At the HSE06+SOC level, BaPtF (R-3m, #166) shows a undoped conductivity over relaxation time (600 K) of 0.0085 ×10¹⁸ per Ω m s and a undoped conductivity over relaxation time (900 K) of 0.16 ×10¹⁸ per Ω m s.

According to r2SCAN+SOC, Rh2WO6 (P42/mnm) (remark: The undoped crystal's own electrons and holes change the coefficient by 10 μV/K or more up to 10²⁰ per cm³ at 300 K, up to 10²¹ at 600 K and up to 10²¹ at 900 K, and the second set's often at heavier doping and lower temperature too. Those values, of which some even have their sign reversed, hang on the gap, and on giving electrons and holes the same relaxation time. r2SCAN usually makes a gap too narrow. HSE06 gives these bands a gap of 1.21 eV) has a undoped conductivity over relaxation time (300 K) of 1.4 ×10¹⁸ per Ω m s, a undoped conductivity over relaxation time (600 K) of 4.8 ×10¹⁸ per Ω m s and a undoped conductivity over relaxation time (900 K) of 9.4 ×10¹⁸ per Ω m s.

According to r2SCAN+SOC, Ba3SrGe2 (Ibam, #72) (remark: The undoped crystal's own electrons and holes change the coefficient by 10 μV/K or more up to 10¹⁹ per cm³ at 300 K, up to 10¹⁹ at 600 K and up to 10²⁰ at 900 K, and the second set's often at heavier doping and lower temperature too. Those values, of which some even have their sign reversed, hang on the gap, and on giving electrons and holes the same relaxation time. r2SCAN usually makes a gap too narrow. HSE06 gives these bands a gap of 0.24 eV) has a undoped conductivity over relaxation time (a, 300 K) of 0.27 ×10¹⁸ per Ω m s, a undoped conductivity over relaxation time (a, 600 K) of 1.6 ×10¹⁸ per Ω m s, a undoped conductivity over relaxation time (a, 900 K) of 3.8 ×10¹⁸ per Ω m s, a undoped conductivity over relaxation time (b, 300 K) of 0.031 ×10¹⁸ per Ω m s, a undoped conductivity over relaxation time (b, 600 K) of 0.24 ×10¹⁸ per Ω m s and a undoped conductivity over relaxation time (b, 900 K) of 0.65 ×10¹⁸ per Ω m s.

According to HSE06+SOC, IrSb3 (Im-3) has a undoped conductivity over relaxation time (600 K) of 0.0029 ×10¹⁸ per Ω m s and a undoped conductivity over relaxation time (900 K) of 0.064 ×10¹⁸ per Ω m s.